crystal	symmetry	system	theory	result
InGa₃Al₄N₂P₆	Cm, #8	[100]–[010] shear strain: +2.4%	DFT-PBEsol	calculated band gap 0.0 eV
Na₃LiGa₄C₄	P-6m2, #187	-	DFT-HSE06	calculated density 3.771 g/cm^3; ⟨d_NN⟩ 2.292 angstrom; lattice parameter along the a axis 6.824 angstrom; unit-cell parameter c 4.398 angstrom; average Ga-site bond length (3 nearest neighbors) 1.970 angstrom